Calculated properties

rev-vdW-DF2 predicts that the surface reaction Ir(cyclo[CCHCHCHCH])(C₂H₄)₂_ads → Ir(C₂H₄)₂_ads + cyclo[CCHCHCHCH]_ads on Ir(211) (remark: the barrier may be too low, as DFT didn't follow the whole path) has an Ir-C bond length in the transition state (breaking bond) of 2.71 Å, a modulus of the imaginary harmonic frequency of the transition structure on a rigid slab of 29 cm⁻¹, a net QTAIM charge on the adsorbate in the transition state of -0.48 e and a zero-point energy correction to the forward activation energy of -0.04 eV.